Simulation summary

| Formula | Space group | Case | Functional | Remark | Result |
|---|---|---|---|---|---|
| reaction Ti(N(CH3)2)3(Cp)* → Ti(CH3NCH2)(N(CH3)2)2(Cp)* + H* on Si-terminated C54-TiSi2(111) precovered with 4.4 I per nm² | - | 1.82 nm² cell | harmonic transition-state theory on optB88-vdW//rev-vdW-DF2 | the same calculation in rev-vdW-DF2 missed its lab check on clean surfaces' barriers; may be too fast, as any rise to the separated fragments isn't counted | log10 of the forward rate constant in s⁻¹ (200 °C) 5.6; log10 of the forward rate constant in s⁻¹ (300 °C) 6.6; log10 of the forward rate constant in s⁻¹ (400 °C) 7.3; log10 of the reaction probability per collision from the gas (300 °C, if the layer doesn't block it) -4.8 |
| 3C-SiC | - | gold at an interstitial site (Au_i) | DFT (r2SCAN) | the guest may have taken a host atom's site; this charge state isn't settled | distance from the Au atom to its nearest neighbour, C (charge +3) 2.06 Å |
| amorphous phase of In-Ga-Zn-O with 2:3:1 cation stoichiometry | - | O atom (bonded to 2 In and 1 Ga; 3.58 Å from the defect) at an O vacancy (charge +2; the missing O was bonded to 1 In, 1 Ga and 1 Zn; nearest metals Zn at 1.7 Å, Ga at 1.9 Å, In at 2.3 Å, Ga at 3.5 Å and Ga at 3.8 Å) | DFT (r2SCAN) | not checked against measurements; a learned potential made the glass; without the cell's charged background, about 0.2 eV higher per unit of positive charge; with the core hole its sign may differ | initial-state O 1s binding-energy shift (relative to its element's mean in the defect-free film) 0.09 eV; initial-state O 1s binding-energy shift (relative to the same atom without the defect) 0.08 eV |
| amorphous Ga-Zn oxide (Ga:Zn = 1:1) | - | O atom (bonded to 2 Ga and 1 Zn; 3.19 Å from the defect) at an O vacancy (charge 0; the missing O was bonded to 1 Ga and 2 Zn; nearest metals Ga at 1.5 Å, Zn at 1.8 Å, Zn at 2.1 Å, Ga at 2.8 Å and Ga at 3.3 Å) | DFT (r2SCAN) | such values missed their lab check; a learned potential made the glass | quadrupole coupling C_Q of ¹⁷O -3.54 MHz; field-gradient asymmetry η 0.80 |
| glassy Ga2O3 | - | O atom (bonded to 3 Ga; 3.31 Å from the defect) at interstitial H (charge -1; as a hydroxyl; nearest metals Ga at 2.3 Å, Ga at 2.3 Å, Ga at 2.4 Å, Ga at 2.5 Å and Ga at 2.9 Å) | HSE06 on r2SCAN geometries | such values missed their lab check; a learned potential made the glass; metals trap two of the electrons; includes a lasting rearrangement of the glass | quadrupole coupling C_Q of ¹⁷O 4.57 MHz |
| c-BN | - | carbon at the nitrogen position next to carbon at the nitrogen position (C_N–C_N), charge -1, spin 1/2, about C2v symmetry, nucleus: N with 4 B at 1.55 to 1.58 Å, 2.56 Å from the atom with the most spin, mean of 4 alike | hybrid DFT (HSE06) | - | principal ¹⁴N hyperfine value (smallest in size) 0.93 MHz; principal ¹⁴N hyperfine value (middle in size) 1.03 MHz; principal ¹⁴N hyperfine value (largest in size) 3.23 MHz; core-polarization part of the isotropic ¹⁴N hyperfine coupling -0.68 MHz |
| the reaction Mo(NH3)I2* → Mo(NH2)I2* + H* on Mo/N-terminated β-Mo2N(001) | - | - | harmonic transition-state theory on RPBE//rev-vdW-DF2 | the program warned about an electronic state; the barrier may be too low, as DFT didn't follow the whole path | log10 of the backward rate constant in s⁻¹ (300 °C, per site at unit coverages) -0.3 |
| Ti-substituted In2O3 (Ia-3, 1.56% of In atoms replaced, dopant density 4.8×10²⁰ cm⁻³) | - | periodic array of neutral dopants, site beside 6 O, at the undoped r2SCAN lattice, site symmetry 2, no spin-orbit coupling | LAK on r2SCAN geometries | not checked against measurements; another form is close in energy, and other methods may prefer it | dopant scattering potential for electrons (rms matrix element times cell volume, between states 0.54 Å⁻¹ apart and 0.99 eV from the band edge) 80 eV Å³ |
| α-GaN | - | manganese at the gallium position next to lithium at the gallium position (Mn_Ga–Li_Ga), charge +1, spin 1/2, about Cs symmetry, nucleus: Ga with 4 N at 1.92 to 1.96 Å, 6.12 Å from the atom with the most spin, mean of 2 alike | PBEsol on HSE06 geometries | the ground state is unsure; may not be the lowest state of this charge; may be spin-contaminated; the isotropic part lacks core polarization | isotropic ⁶⁹Ga hyperfine coupling a 68.7 MHz; axial ⁶⁹Ga hyperfine coupling b (A∥ = a + 2b) 1.13 MHz |
| F-43m phase of ZnSe with Li-for-Zn substitution at 6.25% of the Zn positions (doping level 1.4×10²¹ cm⁻³) | - | periodic array of neutral dopants, at the undoped r2SCAN lattice | DFT (r2SCAN) | not checked against measurements | mean linear lattice strain if the cell were freed -0.054 %; linear lattice strain per dopant density -0.39 Å³; calculated change in the band gap from the dopants' lattice strain alone 0.007 eV |
| clean Si(001)-2×1 | - | band of the bend of GeH bonded to three Si (2 modes per cell) at the reacting site after the step NH3(g) → NH2* + H* (at neighbouring atoms of two dimers in one row (bare Ge and bare Ge)), 2.4 nm² cell | rev-vdW-DF2 | not checked against measurements; the product may have lower forms | infrared intensity (per cell, field normal to the surface) 0.2 km/mol |
| zinc-blende GaAs | F-43m | rhodium at the gallium position (Rh_Ga), in its lowest form at each charge | DD-r2SCAN | the spin is unsure | relaxation volume (charge 0) -2.3 Å³; slope of the formation energy with tensile biaxial strain in the (001) plane (charge 0, minimum over orientations) -55 meV/%; slope of the formation energy with tensile biaxial strain in the (001) plane (charge 0, maximum over orientations) 46 meV/%; slope of the formation energy with tensile strain under uniaxial stress along [110] (charge 0, minimum over orientations) -27 meV/%; slope of the formation energy with tensile strain under uniaxial stress along [110] (charge 0, maximum over orientations) 23 meV/% |